Simulation summary

At the PBEsol (partly with r2SCAN force constants) + T-matrix and Boltzmann transport level, interstitial H in tetragonal rutile tin dioxide (direction-averaged, q = +1, n<sub>def</sub> = 1e20 cm⁻³, carrier-phonon scattering not included) (remark: the same calculation in r2SCAN missed its lab check on dopants that give free carriers; the defect's scattering is probably a little low) shows a lattice thermal conductivity (T = 300 K, boundary mean free path Λ<sub>b</sub> = 20 nm) of 10.1 W/mK, a lattice thermal conductivity (T = 300 K, boundary mean free path Λ<sub>b</sub> = 100 nm) of 18.2 W/mK and a lattice thermal conductivity (T = 300 K, boundary mean free path Λ<sub>b</sub> = 1000 nm) of 27.6 W/mK.

According to PBEsol (partly with r2SCAN force constants) + T-matrix and Boltzmann transport, a substitutional Cd dopant in cubic diamond (carbon) (q = -2, without phonon-carrier scattering) (remark: the same calculation in r2SCAN missed its lab check on dopants that give free carriers; rough, as it's largely extrapolated to long waves; from a small supercell, whose images affect the defect strongly) has a κ<sub>lat</sub>(300 K) at a defect concentration of 1×10²¹ cm⁻³ of 112 W/mK.

At the PBEsol (partly with r2SCAN force constants) + T-matrix and Boltzmann transport level, Ga-site Mg in alpha-gallium oxide (space group R-3c) (direction-averaged, q = -1, n<sub>def</sub> = 1e20 cm⁻³, carrier-phonon scattering not included) (remark: the same calculation in r2SCAN missed its lab check on dopants that give free carriers; the defect's scattering is probably a little low) shows a lattice thermal conductivity (T = 300 K, boundary mean free path Λ<sub>b</sub> = 20 nm) of 5.51 W/mK, a lattice thermal conductivity (T = 300 K, boundary mean free path Λ<sub>b</sub> = 100 nm) of 8.49 W/mK and a lattice thermal conductivity (T = 300 K, boundary mean free path Λ<sub>b</sub> = 1000 nm) of 12.5 W/mK.

According to HSE06 (partly with r2SCAN force constants) + T-matrix and Boltzmann transport, interstitial N in diamond cubic Si (space group Fd-3m) (neutral, 1 unpaired electron, 1e20 defects/cm³) (remark: the same calculation in r2SCAN missed its lab check; leaves out scattering by the defect's spin or reorientation; from a small supercell, whose images affect the defect strongly) has a κ<sub>lat</sub> at 300 K with defect-induced IFC changes alone (defect mass set to zero) of 109 W/mK.

At the PBEsol (partly with r2SCAN force constants) + T-matrix and Boltzmann transport level, interstitial P in cubic boron arsenide (q = -1, without phonon-carrier scattering) (remark: the same calculation in r2SCAN missed its lab check on dopants that give free carriers; from a small supercell, whose images affect the defect strongly) shows a phonon thermal conductivity at 300 K and a defect density of 1 × 10¹⁷ cm⁻³ of 1220 W/mK, a κ<sub>L</sub> at 300 K with 1 × 10¹⁸ defects/cm³ of 1000 W/mK, a κ<sub>ph</sub> (T = 300 K, n<sub>def</sub> = 1 × 10¹⁹ cm⁻³) of 422 W/mK, a lattice contribution to the thermal conductivity at 300 K with 1 × 10²⁰ defects per cm³ of 123 W/mK and a κ<sub>lat</sub>(300 K) at a defect concentration of 1×10²¹ cm⁻³ of 49.0 W/mK.

At the r2SCAN + T-matrix and Boltzmann transport level, interstitial B in MgO (space group Fm-3m) (charge +3, no free-carrier scattering, 1e20 defects/cm³) (remark: this method missed its lab check on dopants that give free carriers; the defect's scattering is probably a little low) shows a κ<sub>lat</sub> at 300 K with defect-induced IFC changes alone (defect mass set to zero) of 35.8 W/mK.

According to r2SCAN + T-matrix and Boltzmann transport, Fe on Ga's site in ZnInGaO4 (space group R3m) (ordered model, neutral, 5 unpaired electrons, 1e20 defects/cm³, averaged over directions) (remark: this method missed its lab check; leaves out scattering by the defect's spin or reorientation; the real, disordered material conducts heat much less well) has a lattice thermal conductivity (T = 300 K, boundary mean free path Λ<sub>b</sub> = 20 nm) of 5.73 W/mK, a lattice thermal conductivity (T = 300 K, boundary mean free path Λ<sub>b</sub> = 100 nm) of 10.4 W/mK and a lattice thermal conductivity (T = 300 K, boundary mean free path Λ<sub>b</sub> = 1000 nm) of 17.6 W/mK.

According to HSE06 (partly with r2SCAN force constants) + T-matrix and Boltzmann transport, In-site Ta in zinc blende indium phosphide (space group F-43m) (q = +2, without phonon-carrier scattering) (remark: the same calculation in r2SCAN missed its lab check on dopants that give free carriers; the defect's scattering is probably a little low; from a small supercell, whose images affect the defect strongly) has a phonon thermal conductivity at 300 K and a defect density of 1 × 10¹⁷ cm⁻³ of 71.4 W/mK, a κ<sub>L</sub> at 300 K with 1 × 10¹⁸ defects/cm³ of 68.9 W/mK, a κ<sub>ph</sub> (T = 300 K, n<sub>def</sub> = 1 × 10¹⁹ cm⁻³) of 53.3 W/mK, a lattice contribution to the thermal conductivity at 300 K with 1 × 10²⁰ defects per cm³ of 24.9 W/mK and a κ<sub>lat</sub>(300 K) at a defect concentration of 1×10²¹ cm⁻³ of 10.3 W/mK.